{"compound": "CuNiF4", "space_group": "#14", "system": "at 300 kelvin", "method": "r2SCAN+U", "intragranular κ_lat along the a axis (grain size 100 nm) [W/(m K)]": 6.2, "phonon thermal conductivity in the b direction inside one 100 nm grain [W/(m K)]": 4.5, "single-grain lattice thermal conductivity κl (c axis, 100 nm grain) [W/(m K)]": 4.2}